Calculated properties

crystal	space group	theory	result
Ag1 Ba1 Sr3	Pm-3m	DFT (r2SCAN)	ε_2^inter(0.5 eV) 47; ε_2^inter(0.75 eV) 30; ε_2^inter(1 eV) 25; ε_2^inter(1.25 eV) 18; ε_2^inter(1.5 eV) 11; ε_2^inter(2 eV) 7.5
titanium(IV) carbonate (Ti(CO3)2)	P21/c	DFT (r2SCAN)	density of states effective mass for electrons 1.0 m_e; effective density of states for electrons at T = 300 K 2.6e+19 per cm³; E_CB2 − E_CB1 0.63 eV; valence-band hole effective mass 2.4 m_e; hole density-of-states effective mass 2.4 m_e; effective density of states at the valence band edge at 300 K 9.5e+19 per cm³
Cs2 F5 O1 Tl1 Zr1	I4mm	DFT (r2SCAN)	ΔE(VB1–VB2) 0.83 eV
Eu1 I1 O2 Sb1	Cmcm	DFT (r2SCAN)	mean Bader effective charge Q_B of Eu 1.58 e; mean Bader effective charge Q_B of Sb 1.85 e; mean Bader effective charge Q_B of O -1.35 e; mean Bader effective charge Q_B of I -0.75 e